{"formula": "Bi2GeO5", "sg": "#8", "xc": "DFT-r2SCAN", "elastic stiffness C46 [GPa]": 1.5}
{"formula": "Sr2CaAg2", "sg": "P4/mbm", "xc": "DFT-r2SCAN", "elastic stiffness C11 [GPa]": 42.2, "elastic stiffness C12 [GPa]": 18.7, "elastic stiffness C13 [GPa]": 23.9, "elastic stiffness C33 [GPa]": 37.1, "elastic stiffness C44 [GPa]": 17.2, "elastic stiffness C66 [GPa]": 14.5}
{"formula": "Ba2AgPtO6", "sg": "#87", "xc": "DFT-r2SCAN", "elastic stiffness C11 [GPa]": 158, "elastic stiffness C12 [GPa]": 62.2, "elastic stiffness C13 [GPa]": 82.7, "elastic stiffness C33 [GPa]": 133, "elastic stiffness C44 [GPa]": 23.2, "elastic stiffness C66 [GPa]": 40.5}
{"formula": "Fe3Ni8", "sg": "#12", "xc": "DFT-r2SCAN", "elastic stiffness C46 [GPa]": -6.9}
{"formula": "V4OF11", "sg": "#1", "xc": "r2SCAN+U", "elastic stiffness C11 [GPa]": 67.9, "elastic stiffness C12 [GPa]": 38.6, "elastic stiffness C13 [GPa]": -36.9, "elastic stiffness C22 [GPa]": 112, "elastic stiffness C23 [GPa]": -9.0, "elastic stiffness C33 [GPa]": 152}
{"formula": "Mg2Au", "sg": "#62", "xc": "DFT-r2SCAN", "elastic stiffness C11 [GPa]": 59.1, "elastic stiffness C12 [GPa]": 60.3, "elastic stiffness C13 [GPa]": 42.7, "elastic stiffness C22 [GPa]": 112, "elastic stiffness C23 [GPa]": 65.3, "elastic stiffness C33 [GPa]": 117}
{"formula": "La4CNF2", "sg": "P2/m", "xc": "DFT-r2SCAN", "elastic stiffness C46 [GPa]": 14.7}
{"formula": "GdLu3S6", "sg": "#11", "xc": "DFT-r2SCAN", "elastic stiffness C44 [GPa]": 41.8, "elastic stiffness C55 [GPa]": 41.5, "elastic stiffness C66 [GPa]": 26.8, "elastic stiffness C15 [GPa]": 2.0, "elastic stiffness C25 [GPa]": -0.9, "elastic stiffness C35 [GPa]": -8.5}